[BEEF-vdW on rescaled rev-vdW-DF2 geometries] one Ge atom filling a monovacancy 2.2 Å beneath the W(110) surface (remark: the same calculation in rev-vdW-DF2 missed its lab check on pure metals): E_sub (Ge replacing W, solid Ge and W as references) = 1.38 eV, energy of segregation from the corresponding site 4.4 Å deep to this site (negative if favorable) = 0.16 eV
[DD-r2SCAN] GaN, substitutional F on the N site neighboring interstitial H, in its lowest form at each charge (remark: not checked against measurements): defect relaxation volume in charge state +1 at EF = E_VBM = 8.8 Å^3, relaxation volume ΔV_rel of the +1 charge state, Fermi energy at the conduction band edge = 14.8 Å^3, rate of change of the formation energy with equibiaxial tensile strain in (001), charge +1, Fermi level at the top of the valence band = -185 meV/%, strain derivative of the defect formation energy for uniaxial stress along [100] (tensile strain positive), charge state +1, EF at the VBM, minimum over defect orientations = -102 meV/%, maximum strain derivative of the defect formation energy over orientations, uniaxial tension along [100], charge state +1, Fermi level at the VBM = -3 meV/%